HSE06-D3(BJ)//r²SCAN+rVV10 run on amorphous InGaZnO4 surface bearing 6.9 OH groups per nm², reaction O-H* + O-SiMe2(NMe2)* → (O)2SiMe2* + HNMe2 (later ligand exchange; following O-H* + SiMe2(NMe2)2 → O-SiMe2(NMe2)* + HNMe2; the grafted Si is bonded to one O of the surface), 1.16 nm² cell (remark: not checked against measurements; may be largely strain; one patch of a glass that a learned potential made; other bonds change too) finished: reaction energy (to the separated products) = 1.12 eV, reaction energy (to the adsorbed products, before desorption) = 0.80 eV, desorption energy of the gaseous product = 0.32 eV
transition-state theory on optB88-vdW//r²SCAN+rVV10 run on a-SiO2 with an OH site density of 4.1 sites/nm², SiCl4 adsorbed, 1.45 nm² cell (remark: not checked against measurements; one patch of a glass that a learned potential made; the reference surface relaxed to a lower form; the slab has a lower form) finished: Arrhenius activation energy of molecular desorption (250 °C) = 0.67 eV, log10 of the rate constant of molecular desorption in s⁻¹ (150 °C) = 7.7, log10 of the rate constant of molecular desorption in s⁻¹ (250 °C) = 9.3, log10 of the rate constant of molecular desorption in s⁻¹ (350 °C) = 10.3, log10 of the rate constant of molecular desorption in s⁻¹ (450 °C) = 11.0